formula, symmetry, system, functional, remark, result
amorphous InGaZnO4, -, "O atom (bonded to 2 In and 1 Ga at 1.85 to 2.17 Å), defect-free, quenched sample 5", r2SCAN with semicore states, such values missed their lab check; a learned potential made the glass, electric quadrupole coupling constant C_Q of the O-17 nucleus 4.97 MHz
Lu3NiGa5, P-62m, r2SCAN structure, r2SCAN+SOC + Boltzmann transport with a constant relaxation time, the same calculation in r2SCAN missed its lab check on Hall coefficients for a constant mean free path; the mean Hall coefficient's sign depends on the scattering that is assumed, "ordinary low-field Hall coefficient R_H for B ∥ a at 295 K (negative for electrons) 6.32 ×10⁻¹⁰ m³/C; R_H (ordinary, B → 0, B ∥ c, T = 295 K, negative if electron-like) -1.23 ×10⁻¹⁰ m³/C; orientationally averaged weak-field ordinary Hall coefficient at 295 K 3.80 ×10⁻¹⁰ m³/C"